{"compound": "RuCuAl", "space_group": "Imma, orthorhombic", "method": "PET-OMat-S (machine-learned potential)", "enthalpy of formation [eV per atom]": 0.00}